Calculated properties

DFT (PBE) gives the B3 aluminum monophosphide(110) surface (15.5 Å film) an electron affinity of 4.53 eV. HSE06@PBE predicts that the B1 yttrium(III) nitride(110) surface (6.9 Å film) has an electron affinity of 1.63 eV. hybrid DFT (HSE06) gives the (010) surface of TaVO5 (P21/m) (9.3 Å film) an electron affinity of 4.83 eV. DFT-LDA predicts that the GaAlAs₂(100) surface (#31) (4.1 Å film) has an electron affinity of 3.83 eV.